amorphous Si44O66 (SiOₓ, x = 1.5), one N2 molecule, at rest in the deepest energy well of a single cell, centered 3 Å from the closest atom of the undisturbed matrix, with a closest contact of 2.96 Å between N and O by r²SCAN+rVV10 (remark: the glass is a bond-switching model; a lower site may be missing) => Bader charge of the molecule -0.01 e, bond length in the molecule 1.112 Å, largest displacement of an atom of the glass 0.07 Å, strain energy of the glass 0.01 eV
α-AlF3(01-12) at its fivefold site, ligand transfer F* + Al(C2H5)3 → C2H5* + AlF(C2H5)2, which hands C2H5 to a top Al atom (originally bonded to 5 F), 1.92 nm² cell by r²SCAN+rVV10 => zero-point correction to the activation barrier (from the adsorbed state) -0.01 eV, zero-point correction to the transition-state energy (relative to the separated reactants) -0.01 eV, zero-point correction to the adsorption energy before reaction 0 eV
interstitial F at the metastable form of the coincidence interface of C54 TiSi2(001) with N-terminated TiN(111), 1 solute atom/1.38 nm², supercell matching 7:19 surface cells, rotation θ = 4.2°, ε(TiN) = -3.1%, -3.6%, with a < b < c by PBEsol (remark: not checked against measurements; an idealized interface, with no sites tried inside the TiN; the clean interface may be only metastable) => segregation energy from an interstitial site in bulk TiSi2 (negative if bound) (most stable site) -3.02 eV
bare GaN (10-10) substrate, O atom (in HO2; bonded to H and O, and to Ga of the surface; donating an H bond to N) of reacted H2O2 (split into HO2 (on Ga) and H (on N)), adsorbed at an areal density of 1.01/nm² by PBEsol ΔSCF on r²SCAN+rVV10 geometries (remark: not checked against measurements; other products may be lower; less sure, as electrons probably drifted into a level that the hole pulls down) => core-level O 1s binding-energy shift (relative to O bonded to H and O in gaseous H2O2) -2.23 eV
bare AlN (10-10) substrate, C atom (in C5H2F5O2; bonded to H and 2 C, and to N of the surface) of reacted hexafluoroacetylacetone (enol) (split into C5H2F5O2 (on Al and N) and F (on Al)), adsorbed at an areal density of 1.08/nm² by PBEsol ΔSCF on r²SCAN+rVV10 geometries (remark: not checked against measurements; other products may be lower) => core-level C 1s binding-energy shift (relative to C bonded to H and 2 C in gaseous Hhfac) -0.18 eV
GaAs (F-43m) with Sc replacing 1.56% of the Ga atoms (3.4×10²⁰ cm⁻³), neutral dopants in a periodic supercell, undoped r2SCAN lattice parameters, without SOC by LAK on r²SCAN geometries (remark: not checked against measurements) => shift of the valence band edge on doping (aligned at the host's cores) -0.033 eV, spectral weight kept by the valence band edge 98 %, share of the valence band edge on Sc 1.7 %, shift of the conduction band edge on doping (aligned at the host's cores) 0.021 eV, spectral weight kept by the conduction band edge 95 %, share of the conduction band edge on Sc 0.0 %
2H-MoTe2 (space group P63/mmc), B on Mo's site by r²SCAN+rVV10 => distance from the B atom to its nearest neighbour, Te (charge +1) 2.24 Å, displacement of the B atom from the lattice site (charge +1) 0.95 Å, distance from the B atom to its nearest neighbour, Te (charge -2) 2.23 Å, displacement of the B atom from the lattice site (charge -2) 0.89 Å
zinc-blende GaAs (space group F-43m), C on As's site next to Ga on As's site, charge 0, spin 1/2, about Cs symmetry by r²SCAN on HSE06 geometries (remark: probably depends on the cell's size) => net spin on all the As atoms 0.44 electrons, net spin on all the C atoms 0.00 electrons, net spin on all the Ga atoms 0.56 electrons